{"compound": "amorphous indium gallium zinc oxide with an atomic ratio of In:Ga:Zn = 1:3:2", "system": "Zn atom (bonded to 4 O at 1.92 to 2.06 Å) (the lower in coupling of 2 such), sample 3, generated by quenching, no defect introduced", "method": "HSE06 on r2SCAN geometries", "remark": "such values missed their lab check; a learned potential made the glass", "quadrupole coupling C_Q of ⁶⁷Zn [MHz]": 11.9}
{"compound": "Sn(NMe2)4 adsorbed on hydroxylated monoclinic HfO2(-111), with 2.3 terminal OH and 2.3 bridging OH per nm²", "system": "intact molecule, surface coverage 0.76 nm^-2", "method": "RPBE-D3//r2SCAN+rVV10", "remark": "not checked against measurements; at best metastable, as a reacted form is lower in r2SCAN+rVV10", "adsorption energy (negative if bound) [eV]": -1.81}
{"compound": "La-doped HfO2/SiO2 dielectric stack on the (001) surface of silicon", "system": "O atom (bonded to 1 Si at 1.61 Å and 1 Hf at 1.96 Å with an angle of 133°; 1.3 Å into the amorphous SiO2 from the SiO2/HfO2 interface nearest the channel's lower face) in a stack", "method": "r2SCAN ΔSCF on HSE06 geometries", "remark": "atoms' shifts narrowly missed their lab check; one small model of the interface", "core-level O 1s binding-energy shift (relative to the mean line inside the amorphous SiO2 on the channel's upper face) [eV]": -1.12}
{"compound": "Σ79 (11 1 6)[11-2] symmetric tilt grain boundary in bcc Ta", "method": "LAK + Landauer transport", "remark": "the same calculation in r2SCAN missed its lab check", "specific resistance [fΩ m²]": 0.892, "mean electron reflection probability [%]": 59.6, "Landauer conductance per area [×10¹⁵ S/m²]": 0.6681}
{"compound": "Σ51 (551)[1-10] symmetric tilt grain boundary in fcc Ag", "method": "DFT (r2SCAN)", "remark": "this method missed its lab check", "grain boundary energy [J/m²]": 0.457, "excess volume per area [Å]": 0.29}
{"compound": "amorphous In2O3", "system": "O atom (bonded to 4 In at 2.12 to 2.25 Å), defect-free, quenched sample 4", "method": "r2SCAN with semicore states", "remark": "such values missed their lab check; a learned potential made the glass", "quadrupole coupling C_Q of ¹⁷O [MHz]": 2.03}
{"compound": "O_i in the interfacial region of Si4O5N2 on Si(001)", "system": "5.0 Å into the amorphous Si4O5N2 from interface 2, bonded to 1 N + 1 Si at charge 0, bonded to 2 Si at charge -2, Fermi level at the VBM of Si, against O2 molecules", "method": "DFT (r2SCAN)", "remark": "one site in one model; not converged with the cell's size; its depth differs with its charge; not checked against measurements", "formation energy (charge -1) [eV]": 0.08}
{"compound": "[Bi(C6H5N3)(OH)(H2O)6]²⁺ complex in water", "system": "distorted dodecahedral, singlet, ligand bound by 1 ring N, protonated at ring N; ligand, in any protonation state: benzotriazole", "method": "ωB97M-V/SMD//B3LYP-D4 with no outer waters", "intrinsic atomic orbital charge on Bi [e]": 1.77, "intrinsic atomic orbital charge on the benzotriazole ligand [e]": 0.14, "mean intrinsic atomic orbital charge per water ligand [e]": 0.11, "intrinsic atomic orbital charge on the hydroxide ligand [e]": -0.57, "intrinsic atomic orbital charge on the most positive H [e]": 0.432}
{"compound": "amorphous indium gallium zinc oxide with an atomic ratio of In:Ga:Zn = 2:1:2", "system": "O atom (bonded to 2 In and 2 Zn at 2.02 to 2.19 Å), sample 2, generated by quenching, no defect introduced", "method": "HSE06 on r2SCAN geometries", "remark": "such values missed their lab check; a learned potential made the glass", "quadrupole coupling C_Q of ¹⁷O [MHz]": 3.56}
{"compound": "gaseous Nb(SH)2", "system": "name: bis(sulfanyl)niobium", "method": "ωB97M-V//ωB97X-D3(BJ)", "remark": "not checked against measurements", "vertical ionization energy [eV]": 7.65, "adiabatic ionization energy [eV]": 7.35, "vertical electron affinity [eV]": 1.25}
{"compound": "one Sr atom on free-standing pristine monolayer InSe", "system": "where it lands", "method": "r2SCAN+rVV10", "remark": "this method missed its lab check", "distance from the sheet's mid-plane [Å]": 4.45}
{"compound": "TiO2 in the rutile structure with Ti partially replaced by Al and Ta (4 and 4, respectively, in 8 formula units)", "system": "space group P-421m, lowest-energy configuration sampled, fully relaxed at zero pressure", "method": "r2SCAN+rVV10", "remark": "not checked against measurements", "share of O in the valence band edge": 0.99, "share of Ta in the conduction band edge": 0.83, "share of O in the conduction band edge": 0.10, "share of Al in the conduction band edge": 0.07}
{"compound": "the reaction SiClCH3* → SiCH3* + Cl* on Mo(110)", "method": "RPBE//rev-vdW-DF2", "remark": "the saddle is mainly another motion than the bond's breaking", "activation barrier from the adsorbed reactant [eV]": 0.16}
{"compound": "splitting of adsorbed Ta(NH2)Cl4 into adsorbed Ta(NH)Cl4 and one hydrogen adatom on the nitrogen-terminated (10-11) plane of epsilon-phase TaN", "method": "rev-vdW-DF2", "remark": "a lower path, on which other bonds change too, may exist; the barrier may be far too high, as the path may not begin at the reactant's lowest pose", "N-H distance in the transition state (breaking bond) [Å]": 1.42, "magnitude of the transition state's imaginary frequency (rigid slab) [cm-1]": 1414, "net Bader charge on the adsorbate in the transition state [e]": -0.86, "zero-point correction to the forward barrier [eV]": -0.16}
{"compound": "HBr on fluorinated α-Al2O3(0001) with 15.3 bridging F/nm²", "system": "intact molecule, surface coverage 0.73 nm^-2", "method": "ωB97M-V//r2SCAN+rVV10", "remark": "not checked against measurements", "adsorption energy (negative if bound) [eV]": -0.16}
{"compound": "gas-phase DEA reaction e⁻ + LiH → Li + H⁻", "method": "r2SCAN-D4//ωB97X-D3(BJ)", "remark": "not checked against measurements", "thermochemical threshold energy at 0 K [eV]": 1.60}